Computed values

Compound	Symmetry	System	Functional	Remark	Highest zone-center phonon [cm-1]
trigonal GeSnS3Te	P3m1	-1% isotropic strain within the (0001) plane	rVV10	without LO-TO splitting	322
tetragonal In2SeBr4	I4/mmm	-	r²SCAN	without LO-TO splitting	159
Ba2CuIrGe6	Amm2	-	MACE-MPA-0 (machine-learned potential)	without LO-TO splitting	198
trigonal InAl3P3As	P3m1	-	HSE	without LO-TO splitting	460
SrCuPb	I41md	-	HSE	without LO-TO splitting	164
cubic In4Sb3Bi	P-43m	(001) biaxial strain, ε∥ = +4.5%, ε⊥ = 0	r²SCAN	without LO-TO splitting	150
orthorhombic YAgTiS4	Imma	-	GGA-PBEsol	without LO-TO splitting	355
monoclinic TiMoGe2Si2	C2	-	MACE-MPA-0 (machine-learned potential)	without LO-TO splitting	335
triclinic SbSe2S3F	P1	-	rVV10	without LO-TO splitting	402
tetragonal TiPtAg	P4/nmm	-	MACE-MPA-0 (machine-learned potential)	without LO-TO splitting	208
rhombohedral Mg2Pb2SnS5	R3m	under uniaxial strain of +1.2% in the [0001] direction	MACE-MPA-0 (machine-learned potential)	without LO-TO splitting	291
trigonal RbKZrF6	P312	-	PET-MAD-S 1.6 (machine-learned potential)	without LO-TO splitting	558
tetragonal Y2Ag3	I4/mmm	using the Sc2Ag3 cell parameters	SevenNet-0 (machine-learned potential)	without LO-TO splitting	193
rhombohedral In3Al2P4N	R3m	-	GGA-PBEsol	without LO-TO splitting	685
AgAl4	R-3m	-1% uniaxial strain along [11-20]	PET-OMAD-S (machine-learned potential)	without LO-TO splitting	320
tetragonal SrAuCuGe2	I-4m2	(001) biaxial strain, ε∥ = +2.25%, ε⊥ = 0	GGA-PBEsol	without LO-TO splitting	198
BaMgCu2V2O8	P-3	-	GGA-PBEsol	without LO-TO splitting	835
orthorhombic PdAl	Pmmn	using the NiAl cell parameters	EAM (force field)	doubtful: it relaxed to a cell whose proportions differ from the given one's by over 8%; without LO-TO splitting	341
tetragonal CaPdRuGe2	I-4m2	-	HSE	without LO-TO splitting	259
SrZn2O3	Immm	-	MACE-MPA-0 (machine-learned potential)	without LO-TO splitting	515
orthorhombic Al3PAsSb	C2221	-	GGA-PBEsol	without LO-TO splitting	414
L12-ordered Au3Cu	-	+1% isotropic strain within the (110) plane	r²SCAN	without LO-TO splitting	159
monoclinic Ag2CdGeSe2Te2	C2	uniaxial strain ∥ [010]: +1%, transverse dimensions constant	r²SCAN	without LO-TO splitting	250
Ru2IrAg	Pmmm	-	PET-OMAD-S (machine-learned potential)	without LO-TO splitting	222
tetragonal SrPdAuSi2	I-4m2	under uniaxial strain of -2.4% in the [110] direction	HSE	doubtful: the k-mesh, or the interpolation on it, may be too coarse; without LO-TO splitting	344
Mg2AsP7	P1	+2% biaxial strain in the (001) plane	r²SCAN	without LO-TO splitting	473
CaCuMgSi2	I-4m2	on the lattice of CaAgMgSi2	GGA-PBEsol	without LO-TO splitting	396
cubic MgHfPtZn	F-43m	-1.5% isotropic strain within the (001) plane	HSE12s	without LO-TO splitting	279
trigonal Ir2Ga3	P-3m1	-	PET-OMat-S (machine-learned potential)	without LO-TO splitting	228
triclinic GaPSSe3	P1	-	r²SCAN	without LO-TO splitting	508
rhombohedral Pb4MgS5	R-3m	under 0.5 GPa	PET-MAD-S 1.6 (machine-learned potential)	without LO-TO splitting	305
monoclinic RbBaBO3	C2/m	-	SevenNet-0 (machine-learned potential)	without LO-TO splitting	1189